Formula; Space group; Case; Method; Computed E_gap [eV]
tetragonal MoO2; -; -; HSE06; 0.00
ordered PbHf0.5Ti0.5O3; R3m; -; r2SCAN; 2.94
TiSi2O6; C2; biaxially strained by -1% in the (001) plane; HSE06; 6.00
GeSi5C6; P3m1; in the SnSi5C6 lattice; GFN1-xTB (tight binding); 2.35